Calculated properties

Q: What does DFT-PBEsol give for orthorhombic Fr₄AgBr₃ [Cmmm]?
A: The transverse speed of sound in a polycrystal is 0.960 km/s and the elastic Debye temperature is 86.67 K.

Task: estimate the hybrid DFT (HSE06) result for tetragonal LaSb₂O₄I [P4/mmm].
Answer: calculated smallest direct gap 1.883 eV

Task: estimate the DFT (r2SCAN) result for Ba2O5I [C2] (on the lattice of Sr2O5I).
Answer: lowest optical phonon at the zone centre (negative if imaginary) 16.78 cm⁻¹

Task: estimate the DFT (r2SCAN) result for tetragonal ordered Hf₀.₅Zr₁.₅Pt [P4mm].
Answer: formation energy -0.8 eV per atom